Computed values

* AlMe2Cl adsorbed on α-cristobalite SiO2(101) with 4.9 Si-CH3 per nm², coverage 0.61 per nm², intact: HSE06-D3//r²SCAN+rVV10 (remark: not checked against measurements; counts from the monomer, though the vapour can be largely dimers) electronic adsorption energy ΔE_ads, exothermic negative -0.47 eV
* HCl on CH3-terminated Si(111), all top-layer Si dangling bonds capped by CH3, intact molecule, surface coverage 0.87 nm^-2: rev-vdW-DF2//r²SCAN+rVV10 (remark: not checked against measurements) electronic adsorption energy ΔE_ads, exothermic negative -0.13 eV